DFT results

N in place of O with additional H near the interface of amorphous SiO₂ atop amorphous InGaZnO₄ in model 2, distance from interface 2 into the amorphous InGaZnO₄: 3.5 Å by HSE (remark: one site in one model; the passivant doesn't stay bonded at the defect; its depth differs with its charge; this method missed its lab check) → isotropic N-14 hyperfine coupling of the atom with the most spin (charge state +4) 16.0 MHz